DFT results

[r2SCAN molecular dynamics] reconstructed bare m-HfO2 (001), with O swapped for 2 F at 0.9 nm⁻², recoil ejection of Hf from the surface, kick along the outward normal to the Hf atom, which has 5 Hf-O and 1 Hf-F bonds to the surface and lies 1.20 Å below the highest atom, 1.06 nm² cell at 0 K, one trajectory after a recoil of 18.36 eV, the departing fragment being the kicked atoms with any ligands that hung on them, less any that have broken away: kinetic energy of the departing fragment along the normal (at 13.32 fs) = 16.33 eV, kinetic energy of the departing fragment along the normal (at 24.37 fs) = 13.86 eV, kinetic energy of the departing fragment along the normal (at 38.99 fs) = 11.02 eV, kinetic energy of the departing fragment along the normal (at 52.48 fs) = 9.39 eV, kinetic energy of the departing fragment along the normal (at 70.02 fs) = 7.23 eV, kinetic energy of the departing fragment along the normal (at 89.62 fs) = 4.46 eV